DFT results

When a tungsten substitutional on molybdenum (site 2 of 4) in a sheet of TiMo₄S₈Se₂ (1 in 8) is calculated with HSE (remark: doubtful), the ionization potential is 5.95 eV.
We ran GGA-PBEsol on a 2D sheet of LiCN₄H₂O and found that its ionization potential is 5.93 eV.
When a 2D sheet of MgGeF₄ [P1, triclinic] (1 layer) is calculated with LDA, the ionization potential is 7.31 eV.
We ran BLYP on the ordered Ge₀.₅Si₂.₅C(11-20) surface [P3m1, trigonal] (8.4 Å film) and found that its ionization potential is 4.29 eV.
We ran vdW-DF2 on a 2D sheet of strontium calcium iodide Sr₂CaI₆ [C2/m, monoclinic] (1 layer) and found that its ionization potential is 6.93 eV.
We ran HISS on the NiPS(010) surface [P2₁/c, monoclinic] (10.9 Å film) and found that its ionization potential is 6.08 eV.
We ran optPBE-vdW on a (11-20) thin film of ordered Mg₀.₂₅Zn₀.₇₅Te (about 11 Å thick, with Se for the outermost Te) and found that its ionization potential is 5.54 eV.
We ran HISS on a 2D sheet of AsS₂ [C2, monoclinic] (3 layers) and found that its ionization potential is 6.56 eV.
We ran HSE on the BaCuSbSe₃(010) surface [P2₁/m, monoclinic] (4.1 Å film) and found that its ionization potential is 4.84 eV.
When the K₂VCl₃F(010) surface [Immm, orthorhombic] (7.3 Å film) is calculated with LDA+U (remark: not the ground state), the ionization potential is 3.52 eV.
When the SrH₄N₂(110) surface [I4₁/amd, tetragonal] (5.8 Å film) is calculated with mTASK, the ionization potential is 4.13 eV.
We ran HISS on the Si(001) surface [C2/m, monoclinic] (12.5 Å film, hydrogen-capped) and found that its ionization potential is 5.01 eV.
We ran LDA on the hexagonal LaBr₃(0001) surface (15.6 Å film) and found that its ionization potential is 6.84 eV.
We ran r²SCAN on the CsClF₂(010) surface [C2/m, monoclinic] (12.1 Å film) and found that its ionization potential is 6.37 eV.
We ran GGA-PBEsol on a (010) thin film of calcium lead telluride CaPb₂Te₃ (about 10 Å thick, with Ba for the outermost Ca) and found that its ionization potential is 4.14 eV.
We ran SCAN on the chalcopyrite CdSiSb₂(110) surface (9.0 Å film) and found that its ionization potential is 4.84 eV.